Simulation summary

monoclinic Ag$_{2}$ScSbS$_{4}$ in #10
functional: HSE06
threshold energy for strong absorption (10 per micrometer): 2.119 eV
R at 589 nm: 39.33 %
optical constant n at 589 nm: 4.321
extinction coefficient k at 589 nm: 0.419
optical constant n at 193 nm: 1.646
extinction coefficient k at 193 nm: 1.984

rhombohedral AlSCl in #160
functional: r2SCAN+D3(BJ)
threshold energy for strong absorption (10 per micrometer): 5.592 eV
R at 589 nm: 11.54 %
optical constant n at 589 nm: 2.029
extinction coefficient k at 589 nm: 0.000
optical constant n at 193 nm: 3.204
extinction coefficient k at 193 nm: 1.098